Computed values

Formula & Space group & System & Functional & ħω_min of the three O normal modes (frozen host) [meV] & Second-lowest of the three local vibrational mode energies of O (host atoms fixed) [meV] & Highest O vibrational frequency ħω in the rigid-lattice approximation [meV] \\
\hline
zirconium carbide (ZrC) & Fm-3m, cubic & one O atom captured by the C monovacancy, O next to 6 Zr & DFT (r2SCAN) & 44 & 44 & 44 \\